DFT results

tetragonal intermetallic TiCoPtAl [P4mm], on the lattice of TiRuPtAl
functional: DFT (PBEsol)
direction-averaged resistivity scaling figure of merit (ρ_0λ): 11.12 10⁻¹⁶ Ω m²
basal-plane resistivity scaling figure of merit (ρ_0λ): 9.182 10⁻¹⁶ Ω m²